formula	symmetry	case	functional	remark	energy of formation [eV]
In<sub>7</sub>Te	Fm-3m	neutral N interstitial (N<sub>i</sub>), Te-rich limit, 32-atom supercell	GGA-PBEsol	-	1.6
Ba<sub>3</sub>Ti<sub>2</sub>S<sub>7</sub>	I4/mmm	neutral Ti vacancy (V<sub>Ti</sub>), 24-atom cell, μ<sub>i</sub> = μ<sub>i</sub>(pure element)	vdW-DF3-opt2	doubtful: it includes the strain energy of another functional's geometry	7.3